Formula; Case; Theory; Remark; Ground-state partial charge on Hf from Bader analysis [e]; Bader atomic charge q(Hf) in the core-hole final state, hole charge counted [e]
aminated m-HfO2(001) (3.8 μ-NH2 nm⁻², 3.8 μ-OH nm⁻²); "surface Hf atom (bonded to 5 O and N, and to Cl of the adsorbate; 1.2 Å below the adsorbate-free surface's top heavy atom) beside the adsorbed product of the step N-H* + HfCl4 → N-HfCl3* + HCl, adsorbed at a surface density of 0.95 × 10¹⁴ per cm²"; r2SCAN on r2SCAN+rVV10 geometries; "the surface is metastable, as it has a lower form; the product may have lower forms"; 2.57; 2.69